Simulation summary

| Compound | Symmetry | System | Theory | Remark | Result |
|---|---|---|---|---|---|
| orthorhombic CrNi₅ | Cmmm | - | GGA-PBEsol | - | lattice parameter a 3.469 Å; length of lattice vector b 10.39 Å; cell parameter along the c axis 3.483 Å; crystal density 9.134 g/cm³; average nearest-neighbor distance ⟨d_NN⟩ 2.434 Å |
| tetragonal NaBaCdP | P4/nmm | - | r²SCAN | - | ΔE_f -0.44 eV per atom |
| rhombohedral ScInS₂ | R3m | external pressure of 3 GPa | HSE | - | calculated minimum vertical band gap 2.005 eV |
| tetragonal BaEu₄Y₄ | I4/mmm | - | HSE | - | volume 41.8 Å³ per atom |
| tetragonal LiAg₂NbSe₄ | P4̄2m | - | AM05 | - | single-crystal elastic constant C13 5.83 GPa; single-crystal elastic constant C33 28.43 GPa; single-crystal elastic constant C44 4.38 GPa; ν_H 0.295 |
| tetragonal ScFe₂Ga₄ | I4/mmm | external pressure of 6 GPa | r²SCAN | - | DOS near E_F (about ±0.2 eV) 0.394 states/eV per atom; spin polarization near E_F -24.10 %; maximum site-projected spin moment 2.288 μ_B |
| tetragonal SrLaCu₂Ge₁₂ | I4/mmm | +0.5% equibiaxial strain in (100) | PET-OMat-S (machine-learned potential) | - | strain energy 0.089 meV per atom; average in-plane normal stress (+ tensile, − compressive) 0.155 GPa |
| AgH4WNO4 | I-4 | - | rev-vdW-DF2 | - | photon energy at which the absorption coefficient reaches 10 μm⁻¹ 4.303 eV; optical reflectivity at a wavelength of 589 nm 9.953 %; index of refraction n for 589 nm light 1.922; extinction coefficient κ (λ = 589 nm) 0.000; index of refraction n for 193 nm light 1.926; extinction coefficient κ (λ = 193 nm) 0.975 |
| KCNS | Pbcm | +3% uniaxial strain along [100], other dimensions held | GGA-PBEsol | without LO-TO splitting | top zone-centre optical mode 2057 1/cm |
| orthorhombic ordered ZrI₂.₅Cl₀.₅ | Amm2 | - | r²SCAN+D3(BJ) | - | volume 37.5 Å³ per atom |
| monoclinic Sr₂Pd₂Ag | C2/c | - | PET-OMAD-S (machine-learned potential) | without LO-TO splitting | top zone-centre optical mode 173 1/cm |
| Cd2Zn2Hg2S3Se3 | P1 | - | HSE | - | calculated band-gap energy 1.33 eV |
| hexagonal CaMg₆La | P6̄m2 | - | MACE-MPA-0 (machine-learned potential) | - | modulus of rigidity (Hill average) 5.80 GPa; Young's modulus (Voigt–Reuss–Hill average) 16.32 GPa; single-crystal elastic constant C11 33.19 GPa; single-crystal elastic constant C12 32.41 GPa; single-crystal elastic constant C13 15.96 GPa; single-crystal elastic constant C33 69.03 GPa |
| trigonal Pb₃SeTe₂ | P3̄m1 | - | GGA-PBEsol | - | modulus of rigidity (Hill average) 28.06 GPa; Young's modulus (Voigt–Reuss–Hill average) 70.39 GPa; ν_H 0.254; v_L (polycrystal) 3.192 km s⁻¹; v_t (polycrystal) 1.832 km s⁻¹ |
| orthorhombic Nb₃B₄ | Immm | +2% biaxial strain in (100), no Poisson relaxation | GGA-PBEsol | - | DOS near E_F (about ±0.2 eV) 0.306 states/eV per atom; strain energy 16.88 meV per atom; average in-plane normal stress (+ tensile, − compressive) 12.73 GPa |
| Sc4BiSe3 | I4/mmm | - | r²SCAN | - | DOS near E_F (about ±0.2 eV) 0.533 states/eV per atom; modulus of rigidity (Hill average) 43.19 GPa; Young's modulus (Voigt–Reuss–Hill average) 109.6 GPa; single-crystal elastic constant C11 182.3 GPa; single-crystal elastic constant C12 25.82 GPa; single-crystal elastic constant C13 26.29 GPa |
| rhombohedral LaBiO₂ | R3̄m | - | SCAN | - | DOS near E_F (about ±0.2 eV) 0.143 states/eV per atom |
| trigonal NaLiV₂S₄ | P3̄m1 | - | TM | - | directional harmonic mean hole mass ⟨1/m_h*⟩⁻¹ 1.078 mₑ |
| cubic Ir₇Hg | Fm3̄m | -0.5% equibiaxial strain in (111) | MS2 | - | calculated band-gap energy 0.00 eV |
| tetragonal Re₃Pt₁₂Ni | P4/mmm | - | r²SCAN+rVV10 | doubtful: it includes the strain energy of another functional's geometry | ΔE_f 0.03 eV per atom |
| tetragonal Pd₄CoNiIn₆ | I4/mmm | - | GGA-PBEsol | - | single-crystal elastic constant C13 124.0 GPa; single-crystal elastic constant C33 162.6 GPa; single-crystal elastic constant C44 65.88 GPa; maximum site-projected spin moment 0.728 μ_B; ν_H 0.366; v_L (polycrystal) 4.291 km s⁻¹ |
| cubic CsMnCl₃ | Pm3̄m | - | SCAN | - | maximum site-projected spin moment 4.400 μ_B |
| rhombohedral TlAlF₆ | R3̄ | - | HSE | - | CBM effective mass 0.68 mₑ |
| monoclinic LiBiO₂ | P2₁/m | - | rev-vdW-DF2 | - | CBM effective mass 0.70 mₑ |